Calculated properties

formula	symmetry	case	theory	calculated maximum gap around the Fermi energy [eV]	calculated highest occupied to lowest unoccupied eigenvalue gap [eV]
Be2Cd2Zn3S7	Cm, No. 8	-	HSE06 hybrid DFT	3.250	3.250
Cu2ZnSiS2Se2	C2, No. 5	arsenic replacing sulfur, 1/8 substitution	DFT (PBEsol)	0.464	0.000